Computed values

We ran Meep, on r2SCAN on HfTi$_{2}$N (Cmmm, #65) and found that its image contrast of the mask's dense lines is 94.3 % and its best focus (BF) difference between two pitches on the photomask is 6.9 nm. We ran Meep, on r2SCAN on Zr$_{3}$O (Cmmm, #65) and found that its image contrast of the mask's dense lines is 93.5 % and its best focus (BF) difference between two pitches on the photomask is 10.4 nm. When ScZrN$_{2}$ (R$\bar{3}$m, #166) is calculated with Meep, on r2SCAN, the image contrast of the mask's dense lines is 99.8 % and the best focus (BF) difference between two pitches on the photomask is 11.4 nm. We ran Meep, on r2SCAN on Lu$_{2}$Ni$_{12}$As$_{7}$ (P$\bar{6}$, #174) and found that its image contrast of the mask's dense lines is 97.4 % and its best focus (BF) difference between two pitches on the photomask is 5.9 nm.